Calculated properties

## CaF2 (space group Fm-3m), interstitial Pt, in the growth that favours it most, with chemical potentials relative to the elements of 0 eV for Pt
r2SCAN with HSE06 band edges results
remark: a lower state may be missing; an unsure finite-size correction; not checked against measurements
E_form at the VBM (q = +2): -1.88 eV